formula & case & method & remark & result \\
\hline
substrate-free ZrO2 film 8 cation layers thick, cut parallel to the (110) plane of the cubic Fm-3m crystal & with 3 H2O taken up on each face per 36 Å² cell & PBEsol on r2SCAN+rVV10 geometries & not checked against measurements; the film left that phase as it relaxed, and what it became depends on the search & surface excess energy per unit area relative to the parent crystal and gaseous H2O at 0 K, averaged over both sides -0.510 J/m2; relative energy ΔE taking the bulk m-phase (P21/c) and isolated H2O at 0 K as zero -1.8 meV per cation \\
substrate-free Hf0.5Zr0.5O2 film 2 cation layers thick, cut parallel to the (101) plane of the tetragonal P42/nmc crystal & indexed on a 3.6 × 3.6 × 5.2 Å cell, Hf and Zr in alternate planes, in-plane lattice relaxed, with areas as cut, bare & one-shot HSE06 on r2SCAN+rVV10 orbitals and geometries & not checked against measurements; the film left that phase as it relaxed, and what it became depends on the search & slab energy in excess of the bulk crystal divided by the total area of both surfaces 0.751 J/m2; energy above the bulk monoclinic (P21/c) polymorph 654.2 meV per cation \\
substrate-free HfO2 film 4 cation layers thick, cut parallel to the (112) plane of the tetragonal P42/nmc crystal & indexed on a 3.6 × 3.6 × 5.2 Å cell, bare & r2SCAN on r2SCAN+rVV10 geometries & not checked against measurements; the film left that phase as it relaxed, and what it became depends on the search & slab energy in excess of the bulk crystal divided by the total area of both surfaces 1.508 J/m2; energy above the bulk monoclinic (P21/c) polymorph 1003.2 meV per cation; unsigned vacuum potential jump ΔV_vac between opposite faces 0.00 eV \\